DFT results

When Cd3Ga2SnO8 [Cm, #8] (-1.2% biaxial strain in the (001) plane) is calculated with r²SCAN+rVV10 (remark: doubtful), the hole conductivity effective mass (directional harmonic mean) is 1.993 mₑ.
When Mg2Cd3Zn3O8 [P3m1, #156] (+2.4% uniaxial strain along [0001], other dimensions held) is calculated with PBEsol (remark: doubtful: the gap is so narrow that the bands may be inverted), the hole conductivity effective mass (directional harmonic mean) is 0.495 mₑ.
When Li2CdSnS4 [Pmn21] (+1.2% biaxial strain in the (001) plane) is calculated with rev-vdW-DF2, the hole conductivity effective mass (directional harmonic mean) is 0.597 mₑ.
When ordered Sn0.25Si0.75O2 [P3, #143] is calculated with PBEsol (remark: doubtful), the hole conductivity effective mass (directional harmonic mean) is 2.342 mₑ.